Ti3Rh2Cu2Al in Pmm2, +2.4% biaxial strain in the (001) plane, other dimensions held by r²SCAN → density of states within about 0.2 eV of the Fermi level 0.865 states/eV per atom, mean in-plane stress, positive in tension 6.409 GPa
orthorhombic WAu<sub>3</sub> in Pmmn, orthorhombic, uniaxial [010] strain of +0.75% by LAK → density of states within about 0.2 eV of the Fermi level 1.007 states/eV per atom
HfVSe3Te in Pm, spins ferromagnetic by rev-vdW-DF2 → lattice constant a 6.252 Å, lattice constant b 3.607 Å, lattice constant c 12.60 Å, density 6.946 g/cm³, mean distance to the nearest neighbour 2.592 Å, β of the conventional cell 90.02 °
trigonal TiSn<sub>2</sub>S<sub>6</sub> in P-31m, trigonal by r2SCAN+rVV10 → formation energy -0.84 eV/atom
Zn5STe4 in I-4 by SevenNet-0 (machine-learned potential) → elastic constant C44 20.49 GPa, Poisson's ratio (Hill average) 0.356, longitudinal speed of sound in a polycrystal 3.532 km/s, transverse speed of sound in a polycrystal 1.672 km/s, elastic Debye temperature 185.6 K
hexagonal W<sub>2</sub>MoS<sub>4</sub>Se<sub>2</sub> in P-6m2, hexagonal by LDA (remark: doubtful: it includes the strain energy of another functional's geometry) → formation energy -0.90 eV/atom
BaRuPtO6 in P-31c by GGA-PBEsol → density of states within about 0.4 eV of the Fermi level 0.442 states/eV per atom, spin polarisation near the Fermi level 38.08 %, largest spin moment on one atom 1.236 μB
monoclinic ordered Ag<sub>2</sub>CdSn<sub>0.5</sub>Ge<sub>0.5</sub>S<sub>4</sub> in Pm, monoclinic, P = 4.5 GPa by r²SCAN → volume 22.2 Å³/atom
Ba2CePuO6 in Fm-3m by HISS → hole mass (harmonic mean over directions) 1.962 m_e, largest spin moment on one atom 3.529 μB
fcc copper, uniaxial [001] strain of +3% by r²SCAN → calculated band gap 0.00 eV; vs expt.: unstrained Cu (Fm-3m): band gap = 0 eV (a metal, no gap)
orthorhombic CoCu<sub>2</sub>Al<sub>2</sub> in Imm2, orthorhombic by PET-OMat-S (machine-learned potential) → formation energy -0.16 eV/atom
trigonal MgPbSnSe<sub>3</sub> in P3m1, trigonal by MACE-MPA-0 (machine-learned potential) → volume 26.3 Å³/atom
orthorhombic BeZnSeTe in Pmm2, orthorhombic, -3% biaxial strain parallel to (010), zero out-of-plane strain by GW (G₀W₀@HSE06) → calculated smallest direct gap 2.506 eV
tetragonal Mg<sub>8</sub>Al in I4/mmm, tetragonal by r²SCAN → lowest optical phonon at the zone centre (negative if imaginary) 140.3 cm⁻¹
BaVO2H in P4/mmm by WC → density of states within about 0.2 eV of the Fermi level 0.386 states/eV per atom, spin polarisation near the Fermi level 62.83 %, largest spin moment on one atom 1.319 μB
hexagonal AgSn in P6/mmm, hexagonal by vdW-DF-cx (remark: doubtful) → density of states within about 0.2 eV of the Fermi level 0.426 states/eV per atom